DFT results

## Y3NiRh [P21/m]
r2SCAN meta-GGA results
colour CIELAB (L*): 78
colour CIELAB (a*): -1
colour CIELAB (b*): 4
colour CIELAB (C*): 4

## HgGeSb2 [I-42d]
r²SCAN+rVV10 results
colour CIELAB (L*): 72
colour CIELAB (a*): -1
colour CIELAB (b*): -4
colour CIELAB (C*): 4

## SrAg2ZnAl [Imm2]
r2SCAN meta-GGA results
colour CIELAB (L*): 90
colour CIELAB (a*): -2
colour CIELAB (b*): 4
colour CIELAB (C*): 5

## NiPt2Sn4 [C2/m]
r2SCAN meta-GGA results
colour CIELAB (L*): 82
colour CIELAB (a*): 2
colour CIELAB (b*): 2
colour CIELAB (C*): 3

## BaAu6Sn2 [P4/mmm]
r2SCAN meta-GGA results
colour CIELAB (L*): 84
colour CIELAB (a*): -2
colour CIELAB (b*): -1
colour CIELAB (C*): 3

## Y4AgTe3 [Cmmm]
r²SCAN+rVV10 results
colour CIELAB (L*): 63
colour CIELAB (a*): 4
colour CIELAB (b*): 8
colour CIELAB (C*): 9

## V3C [Pnma]
r2SCAN meta-GGA results
colour CIELAB (L*): 80
colour CIELAB (a*): 1
colour CIELAB (b*): 0.00
colour CIELAB (C*): 1

## HfCuAu [P4/mmm]
r2SCAN meta-GGA results
colour CIELAB (L*): 76
colour CIELAB (a*): 0.00
colour CIELAB (b*): 2
colour CIELAB (C*): 2

## ScRhCuAu [Pmmm]
r2SCAN meta-GGA results
colour CIELAB (L*): 83
colour CIELAB (a*): -1
colour CIELAB (b*): 1
colour CIELAB (C*): 2

## Sc4Rh2Pd3 [P-3m1]
r2SCAN meta-GGA results
colour CIELAB (L*): 74
colour CIELAB (a*): 2
colour CIELAB (b*): 11
colour CIELAB (C*): 11

## Sr3Pd2Si4 [C2/m]
r2SCAN meta-GGA results
colour CIELAB (L*): 73
colour CIELAB (a*): 0.00
colour CIELAB (b*): 12
colour CIELAB (C*): 12

## Ti3TaNi2 [P4/mmm]
r2SCAN meta-GGA results
colour CIELAB (L*): 76
colour CIELAB (a*): 4
colour CIELAB (b*): 1
colour CIELAB (C*): 4